Calculated properties

formula & symmetry & system & theory & remark & result \\
\hline
Ag$_{2}$Ga$_{2}$Se$_{3}$Po & No. 5 & neutral selenium vacancy (V$_\text{Se}$) (site 1 of 2), 32-atom supercell & DFT-HSE06 & - & avg. 1NN radial relaxation around the defect (+ outward, − inward) -0.694 Å; maximum atomic displacement in the host lattice 1.072 Å \\
Mg$_{2}$ScAu$_{4}$Al & No. 166 & neutral scandium vacancy (V$_\text{Sc}$), 32-atom supercell & DFT-r2SCAN & - & avg. 1NN radial relaxation around the defect (+ outward, − inward) -0.011 Å; maximum atomic displacement in the host lattice 0.137 Å \\
Ga$_{6}$AlAsSb$_{6}$ & No. 44 & neutral antisite aluminum on the antimony sublattice (Al$_\text{Sb}$) (site 3 of 3), 28-atom supercell & DFT-r2SCAN & - & avg. 1NN radial relaxation around the defect (+ outward, − inward) -0.106 Å; maximum atomic displacement in the host lattice 0.151 Å \\
La$_{2}$NiTiO$_{6}$ & No. 148 & neutral antisite nickel on the lanthanum sublattice (Ni$_\text{La}$), 30-atom supercell & DFT-r2SCAN & not the ground state & avg. 1NN radial relaxation around the defect (+ outward, − inward) -0.266 Å; maximum atomic displacement in the host lattice 0.271 Å \\
Ta$_{4}$MoSSe$_{9}$ & No. 160 & neutral antisite sulfur on the selenium sublattice (S$_\text{Se}$) (site 1 of 9), 45-atom supercell & r2SCAN+D3(BJ) & - & avg. 1NN radial relaxation around the defect (+ outward, − inward) -0.038 Å; maximum atomic displacement in the host lattice 0.039 Å \\
YCu4Zn2 & I4/mmm & neutral Y-on-Cu antisite, 28-atom cell & DFT-r2SCAN & - & avg. 1NN radial relaxation around the defect (+ outward, − inward) 0.166 Å; maximum atomic displacement in the host lattice 0.469 Å \\
CsCl-type LiPb & - & neutral antisite lead on the lithium sublattice (Pb$_\text{Li}$), 32-atom supercell & DFT-r2SCAN & - & avg. 1NN radial relaxation around the defect (+ outward, − inward) 0.155 Å; maximum atomic displacement in the host lattice 0.155 Å \\
RbAmCO$_{5}$ & No. 194 & neutral carbon vacancy (V$_\text{C}$), 48-atom supercell & DFT-PBEsol & - & avg. 1NN radial relaxation around the defect (+ outward, − inward) 0.398 Å; maximum atomic displacement in the host lattice 0.668 Å \\
In$_{5}$AlAs$_{3}$Sb$_{3}$ & No. 6 & neutral antisite indium on the arsenic sublattice (In$_\text{As}$) (site 1 of 3), 24-atom supercell & DFT-r2SCAN & - & avg. 1NN radial relaxation around the defect (+ outward, − inward) 0.107 Å; maximum atomic displacement in the host lattice 0.193 Å \\
HfV$_{3}$C$_{4}$ & No. 166 & neutral antisite hafnium on the vanadium sublattice (Hf$_\text{V}$) (site 1 of 2), 32-atom supercell & DFT-r2SCAN & - & avg. 1NN radial relaxation around the defect (+ outward, − inward) 0.086 Å; maximum atomic displacement in the host lattice 0.113 Å \\
Sr$_{2}$ZnNSb & No. 11 & neutral antisite antimony on the zinc sublattice (Sb$_\text{Zn}$), 30-atom supercell & DFT-r2SCAN & - & avg. 1NN radial relaxation around the defect (+ outward, − inward) 0.100 Å; maximum atomic displacement in the host lattice 0.379 Å \\
Mg$_{2}$ZnSb$_{2}$ & No. 156 & neutral zinc vacancy (V$_\text{Zn}$), 45-atom supercell & DFT-r2SCAN & - & avg. 1NN radial relaxation around the defect (+ outward, − inward) -0.010 Å; maximum atomic displacement in the host lattice 0.220 Å \\
Pd$_{2}$SnTe$_{3}$Se$_{3}$ & No. 8 & neutral antisite palladium on the selenium sublattice (Pd$_\text{Se}$) (next to 3 Pd), 27-atom supercell & DFT-PBEsol & - & avg. 1NN radial relaxation around the defect (+ outward, − inward) -0.014 Å; maximum atomic displacement in the host lattice 0.364 Å \\
La$_{2}$Zn$_{5}$Al$_{3}$ & No. 115 & neutral aluminum vacancy (V$_\text{Al}$) (5-fold site), 30-atom supercell & DFT-r2SCAN & - & avg. 1NN radial relaxation around the defect (+ outward, − inward) -0.193 Å; maximum atomic displacement in the host lattice 0.416 Å \\
Sc5Al3N8 & P2/m & neutral Sc vacancy (site 2 of 4), 32-atom cell & DFT-r2SCAN & - & avg. 1NN radial relaxation around the defect (+ outward, − inward) 0.099 Å; maximum atomic displacement in the host lattice 0.117 Å \\
potassium tetraiodoaurate(III) (KAuI$_{4}$) & No. 14 & neutral potassium vacancy (V$_\text{K}$), 24-atom supercell & DFT-r2SCAN & - & avg. 1NN radial relaxation around the defect (+ outward, − inward) -0.057 Å; maximum atomic displacement in the host lattice 0.270 Å \\
CsB$_{3}$H$_{3}$ & No. 225 & neutral boron vacancy (V$_\text{B}$), 28-atom supercell & DFT-r2SCAN & - & avg. 1NN radial relaxation around the defect (+ outward, − inward) -1.400 Å; maximum atomic displacement in the host lattice 1.803 Å \\
ordered Sr$_{0.5}$Ca$_{0.5}$Te$_{2}$ & No. 125 & neutral calcium vacancy (V$_\text{Ca}$), 24-atom supercell & DFT-r2SCAN & - & avg. 1NN radial relaxation around the defect (+ outward, − inward) 0.019 Å; maximum atomic displacement in the host lattice 0.182 Å \\
Mg5Y6Bi & Immm & neutral Bi-on-Mg antisite (site 1 of 3), 24-atom cell & DFT-r2SCAN & - & avg. 1NN radial relaxation around the defect (+ outward, − inward) -0.033 Å; maximum atomic displacement in the host lattice 0.203 Å \\
ScZrIrAg & No. 216 & neutral antisite zirconium on the silver sublattice (Zr$_\text{Ag}$), 32-atom supercell & DFT-r2SCAN & - & avg. 1NN radial relaxation around the defect (+ outward, − inward) 0.012 Å; maximum atomic displacement in the host lattice 0.048 Å \\
Sc$_{4}$CSe$_{3}$ & No. 65 & neutral scandium vacancy (V$_\text{Sc}$) (13-fold site), 32-atom supercell & DFT-r2SCAN & doubtful: a label or description may not fit the structure that was computed & avg. 1NN radial relaxation around the defect (+ outward, − inward) 0.277 Å \\
SnGe$_{2}$C & No. 187 & neutral germanium vacancy (V$_\text{Ge}$) (next to 1 C), 32-atom supercell & DFT-r2SCAN & doubtful: the result may have an error that comes from the set-up or the analysis & avg. 1NN radial relaxation around the defect (+ outward, − inward) 0.191 Å \\
BiSb$_{2}$Te$_{4}$ & No. 166 & neutral bismuth vacancy (V$_\text{Bi}$), 28-atom supercell & r2SCAN+D3(BJ) & - & avg. 1NN radial relaxation around the defect (+ outward, − inward) -0.010 Å; maximum atomic displacement in the host lattice 0.339 Å \\
Ti3Ta3Si4 & C2 & neutral Ti vacancy (site 1 of 2), 30-atom cell & DFT-r2SCAN & - & avg. 1NN radial relaxation around the defect (+ outward, − inward) -0.132 Å; maximum atomic displacement in the host lattice 0.214 Å \\
Ca$_{4}$Sn$_{3}$GeN$_{8}$ & No. 166 & neutral calcium vacancy (V$_\text{Ca}$) (site 2 of 2), 32-atom supercell & DFT-r2SCAN & - & avg. 1NN radial relaxation around the defect (+ outward, − inward) 0.069 Å; maximum atomic displacement in the host lattice 0.086 Å \\
Co2PtCu5 & Cmmm & neutral Pt-on-Co antisite (next to 2 Co, 8 Cu and 2 Pt), 32-atom cell & DFT-r2SCAN & - & avg. 1NN radial relaxation around the defect (+ outward, − inward) 0.044 Å; maximum atomic displacement in the host lattice 0.102 Å \\
VMo$_{8}$ & No. 139 & neutral molybdenum vacancy (Vac$_\text{Mo}$) (next to 6 Mo and 2 V), 27-atom supercell & DFT-r2SCAN & - & avg. 1NN radial relaxation around the defect (+ outward, − inward) -0.015 Å; maximum atomic displacement in the host lattice 0.030 Å \\
HfSnPtS$_{6}$ & No. 156 & neutral sulfur vacancy (V$_\text{S}$) (site 1 of 6), 36-atom supercell & r2SCAN+D3(BJ) & - & avg. 1NN radial relaxation around the defect (+ outward, − inward) 0.016 Å; maximum atomic displacement in the host lattice 0.061 Å \\
Cu$_{2}$SnS$_{2}$Se & No. 8 & neutral tin vacancy (V$_\text{Sn}$), 36-atom supercell & DFT-r2SCAN & - & avg. 1NN radial relaxation around the defect (+ outward, − inward) -0.075 Å; maximum atomic displacement in the host lattice 0.200 Å \\
MnFe$_{6}$CoB$_{4}$ & No. 35 & neutral iron vacancy (V$_\text{Fe}$) (next to 4 B, 10 Fe and 1 Mn), 36-atom supercell & DFT-r2SCAN & - & avg. 1NN radial relaxation around the defect (+ outward, − inward) -0.035 Å; maximum atomic displacement in the host lattice 0.137 Å \\
ordered Mg$_{0.5}$Zn$_{0.5}$O & No. 115 & neutral antisite magnesium on the zinc sublattice (Mg$_\text{Zn}$), 32-atom supercell & DFT-r2SCAN & - & avg. 1NN radial relaxation around the defect (+ outward, − inward) -0.011 Å; maximum atomic displacement in the host lattice 0.020 Å \\
Fr$_{2}$MoCl$_{6}$ & No. 225 & neutral chlorine vacancy (V$_\text{Cl}$), 36-atom supercell & DFT-r2SCAN & - & avg. 1NN radial relaxation around the defect (+ outward, − inward) 0.239 Å; maximum atomic displacement in the host lattice 0.239 Å \\